bixbyite diindium trioxide [Ia-3] by DFT-LDA (remark: doubtful: it includes the strain energy of another functional's geometry) -> ΔH$_f$ -1.95 eV per atom [experiment: formation enthalpy = -930.9 kJ/mol (298 K)]